formula  space group  case  method  remark  result
quartz (SiO₂)  P3₂21, No. 154  complex of a substitutional F impurity at the O site and a substitutional F impurity at the O site, -1 charge state, S = 1/2, symmetry close to C1  PBEsol on HSE06 geometries  this charge is never the stable one  net unpaired spin on all fluorine atoms combined 0.04 electrons; net unpaired spin on all oxygen atoms combined 0.29 electrons; net unpaired spin on all silicon atoms combined 0.67 electrons
amorphous InGaZnO₄ (a-InGaZnO₄)  -  O atom (bonded to 1 In, 1 Ga and 1 Zn; to 2 In, 1 Ga and 1 Zn without the defect; 2.59 Å from the defect) at interstitial H (charge -1; as a hydroxyl; nearest metals Zn at 2.4 Å, Ga at 2.4 Å, Zn at 2.5 Å, In at 2.7 Å and In at 2.8 Å)  DFT (r2SCAN)  not checked against measurements; a learned potential made the glass; metals trap two of the electrons, and in HSE06 such forms are almost never as stable as charge +1; without the cell's charged background, about 0.2 eV higher per unit of positive charge; with the core hole its sign may differ  initial-state O 1s core-level binding energy shift relative to the O average in the defect-free film -0.72 eV; defect-induced initial-state shift in the O 1s binding energy of the same atom -0.29 eV
Mo(110) (clean surface)  -  reaction C6H6N* + H2 → aniline + H* at a full inhibitor layer of aniline (bound by aniline → C6H6N* + ½ H2; 2.6 per nm²), 1.54 nm² of surface per supercell  optB88-vdW//r²SCAN+rVV10  r2SCAN+rVV10 missed its lab check on layers' densities and losses; a higher saddle may lie on the way  transition-state energy relative to the adsorbed state 1.31 eV; ΔE‡ relative to the separated reactants 1.23 eV
otherwise H-covered Si(111)  -  reaction SiH2Cl2(g) → SiH2Cl* + Cl* (dissociative adsorption) at two neighbouring top atoms (bare Si and bare Si), 1.15 nm² cell  transition-state theory on HSE06-D3(BJ)//r²SCAN+rVV10  r2SCAN+rVV10 missed its lab check on barriers  base-10 logarithm of the per-site rate (s⁻¹, per free site) of barrier crossing from the gas at 1 Torr and 400 °C 3.9; base-10 logarithm of the per-site rate (s⁻¹, per free site) of barrier crossing from the gas at 1 Torr and 600 °C 3.4; base-10 logarithm of the per-site rate (s⁻¹, per free site) of barrier crossing from the gas at 1 Torr and 800 °C 3.1; base-10 logarithm of the per-site rate (s⁻¹, per free site) of barrier crossing from the gas at 1 Torr and 1000 °C 3.0; log10 k (s⁻¹) for barrier crossing from the adsorbed state, 400 °C 11.1; log10 k (s⁻¹) for barrier crossing from the adsorbed state, 600 °C 11.3